Computed values

Task: estimate the transition-state theory on rev-vdW-DF2//r2SCAN+rVV10 result for the reaction SiH3(NiPr2) → SiH2(NiPr2)* + H* (SiH3(NiPr2) = (diisopropylamino)silane) at a full inhibitor layer of butanethiol (bound by BuSH → C4H9S* + ½ H2; 5.7 per nm²), less one molecule per cell, on bare Ru(0001) (1.57 nm² cell, gas at 10 Pa) (remark: not checked against measurements; from a constrained structure, not a true saddle; other bonds change too; the top may be a constrained point on the way into the layer; with estimated vibrations).
Answer: log10 of the reverse rate constant in s⁻¹ (250 °C) -2.7

Task: estimate the r2SCAN + T-matrix and Boltzmann transport result for Pt incorporated on the Ga sublattice in monoclinic gallium oxide (1×10²⁰ cm⁻³ defects of charge +1 on octahedral gallium sites, 300 K, within the RTA, free-carrier scattering omitted) (remark: this method missed its lab check on dopants that give free carriers; the defect's scattering is probably a little low).
Answer: phonon frequency (below which 50% of the heat is carried) 2.2 THz and phonon mean free path (below which 50% of the heat is carried) 75 nm